Rh₂In₅ (C2/m) was studied in DFT-r2SCAN, where its formation energy equals -0.35 eV per atom.
Within DFT-PBEsol, the (01-12) surface of Sc5Hf3N8 (R-3m) is found to have a surface energy of 1.56 J/m².
Within r²SCAN+rVV10, Cu4In3AlSe8 (P1) is found to have a volume of 23.5 Å³ per atom.
Within DFT-r2SCAN, a (101̄2) slab of SrGaSn (P6₃/mmc) is found to have a work function of 3.68 eV.